Calculated properties

1. Sr2ScTaO6 (I4/m): r2SCAN (remark: without LO-TO splitting) maximum zone-center phonon frequency (no LO-TO splitting) 841 cm⁻¹
2. K3TaF8 (P63mc): HSE06 (remark: without LO-TO splitting) maximum zone-center phonon frequency (no LO-TO splitting) 640 cm⁻¹
3. NaLi4I5 (Cmc21): r2SCAN+rVV10 (remark: without LO-TO splitting) maximum zone-center phonon frequency (no LO-TO splitting) 320 cm⁻¹
4. Cs2OsO4F2 (Cmc21): r2SCAN (remark: without LO-TO splitting) maximum zone-center phonon frequency (no LO-TO splitting) 932 cm⁻¹